Calculated properties

[binary-encounter-Bethe (BEB) theory on Hartree-Fock orbitals with an ωB97M-V threshold] gaseous AsCl2(OtBu), name: (tert-butoxy)dichloroarsine (remark: this method missed its lab check): peak value of the total electron ionisation cross-section Q_ion = 20.6 Å²
[binary-encounter-Bethe (BEB) theory on G0W0 levels//ωB97X-D3(BJ)] gaseous Ru(allyl)(cod), name: (allyl)(1,5-cyclooctadiene)ruthenium (remark: not checked against measurements): peak value of the total electron ionisation cross-section Q_ion = 38.9 Å², electron ionization (EI) cross-section peak energy = 70 eV
[binary-encounter-Bethe (BEB) theory on G0W0 levels//ωB97X-D3(BJ)] gaseous AlH2(tBu), name: (tert-butyl)dihydridoaluminium (remark: this method missed its lab check): peak value of the total electron ionisation cross-section Q_ion = 16.1 Å²
[binary-encounter-Bethe (BEB) theory on G0W0 levels//ωB97X-D3(BJ)] gaseous ReH2, name: rhenium dihydride (remark: not checked against measurements; a ground state's spin is unsure): peak value of the total electron ionisation cross-section Q_ion = 7.30 Å², electron ionization (EI) cross-section peak energy = 62 eV
[binary-encounter-Bethe (BEB) theory on Hartree-Fock orbitals with an ωB97M-V threshold] gaseous Sn(NH2)3, name: triamidotin (remark: this method missed its lab check): peak value of the total electron ionisation cross-section Q_ion = 11.6 Å²
[binary-encounter-Bethe (BEB) theory on G0W0 levels//ωB97X-D3(BJ)] gaseous Pt(CO)2(OH2), name: aquadicarbonylplatinum (remark: not checked against measurements): peak value of the total electron ionisation cross-section Q_ion = 16.3 Å², electron ionization (EI) cross-section peak energy = 82 eV
[binary-encounter-Bethe (BEB) theory on G0W0 levels//ωB97X-D3(BJ)] gaseous SnMe3(NHMe), name: trimethyl(methylamido)tin (remark: this method missed its lab check): peak value of the total electron ionisation cross-section Q_ion = 20.0 Å²